compound & space group & functional & result & measured \\
\hline
La2Co2Br & P-6m2 & r²SCAN & D_calc 6.33 g/cm^3; E_hull (compound itself excluded from the hull) -41 meV per atom; atomization energy per atom 4.46 eV/atom; density of states at the Fermi level 0.57 per eV per atom & - \\
KCoO2 & I-42d & r2SCAN+U & D_calc 3.65 g/cm^3; E_hull (compound itself excluded from the hull) 18 meV per atom & KCoO2 (tetragonal, P4/nmm): density 3.65 g/cm³ (powder, directly measured, not X-ray density) \\